TiNb2N3 (010) (No. 63), film thickness 7.6 Å by PBEsol => surface energy 2.4 J/m²
Sb4SSeTe4 (C2/m), sheet, 1 layer by PBE+D3(BJ) => cleavage energy 0.4 J/m²
osmium sesquisilicide (No. 60), germanium atom occupying a silicon lattice site (9-fold site), 1/24 substitution by PBE0@PBE => calculated widest gap near the Fermi level 2.181 eV, calculated gap between filled and empty levels 2.181 eV; vs expt.: undoped Os2Si3 (Pbcn): band gap 2.3 eV (direct, approximate)
Ru2Al3 (No. 139) by PBEsol => lattice constant a 3.071 Å, lattice constant c 14.26 Å, density 6.989 g/cm³, mean distance to the nearest neighbour 2.538 Å, shortest distance between two atoms 2.512 Å
MnFeSe2 (No. 115), 2D slab, 2-layer slab by rev-vdW-DF2 => density of states within about 0.2 eV of the Fermi level 0.877 states/eV per atom, spin polarisation near the Fermi level -9.17 %, largest spin moment on one atom 1.502 μB
ferrous metasilicate (001) (No. 15), film thickness 5.0 Å by PBE => magnetic moment 0.8 μB per atom
B27 titanium monosilicide (100), film thickness 12.9 Å by WC => work function 2.7 eV
EuZn2PAs (11-20) (No. 156), film thickness 8.2 Å by r2SCAN => magnetic moment 1.4 μB per atom